Crystal, Space group, Theory, Result
Sn8Bi2As3P, Pm, DFT-PBEsol, average distance from P to its 6 nearest neighbors 2.799 Å; average distance from As to its 6 nearest neighbors 2.873 Å
La2PSe, C2/c, DFT-r2SCAN, average distance from P to its 6 nearest neighbors 2.992 Å